First-principles data

NbV2W9 (Immm) by r2SCAN+SOC → mean atomic volume 15.6 Å3/atom
monoclinic Al2Ga2Ag3CuTe8 (C2, no. 5) by PET-OMAD-S (machine-learned potential) → mean atomic volume 29.3 Å3/atom
Sc6AsP2Sb2Bi (C2/m) by DFT-r2SCAN → mean atomic volume 22.5 Å3/atom
CsNa3La2Ru2O12 (P-4m2) by DFT-r2SCAN → mean atomic volume 15.2 Å3/atom
Na2AgPO4 (I-42m) by DFT-PBEsol → mean atomic volume 13.6 Å3/atom
monoclinic Ni2Ti6N (C2/m, no. 12) by SevenNet-0 (machine-learned potential) → mean atomic volume 13.7 Å3/atom
tetragonal InCo2Hf2 (P4/mbm, no. 127) by PET-OMat-S (machine-learned potential) → mean atomic volume 16.7 Å3/atom
MoPt3Pd3 (P63/m) by PET-OMAD-S (machine-learned potential) → mean atomic volume 14.7 Å3/atom
tetragonal Pb2IrCoNb2 (P-4m2, no. 115) by DFT (LDA) → mean atomic volume 18.9 Å3/atom
orthorhombic Ge2SSe (Pmc21, no. 26) by DFT (LDA) → mean atomic volume 20.1 Å3/atom
monoclinic Pb3SSe2 (C2/m, no. 12) by PET-MAD-S 1.6 (machine-learned potential) → mean atomic volume 28.6 Å3/atom
monoclinic Bi4As4Se8TeS3 (Pm, no. 6) by MACE-MPA-0+D3(BJ) (machine-learned potential) → mean atomic volume 25.7 Å3/atom